Simulation summary

formula	symmetry	system	functional	remark	result
GaAs (gallium monoarsenide)	#216	antimony on the arsenic sublattice at the As-core 90° Shockley partial dislocation, Burgers vector 1/6⟨112⟩, line along ⟨110⟩, glide plane (111), core structure: glide set, with the double-period reconstruction, one defect per 16.0 Å of line	r²SCAN	-	nearest-neighbour distance of Sb in the bulk, charge state 0 2.59 angstrom; Löwdin partial charge of Sb in the bulk for the 0 charge state 0.22 e; bulk defect relaxation volume (q = 0) 11.3 Å³
Sb atom inserted into amorphous AlN	-	charge state +2, averaged over the lowest-energy site in each cell	r²SCAN	this method missed its lab check; a learned potential made the glass	minimum interatomic distance to Sb 2.04 angstrom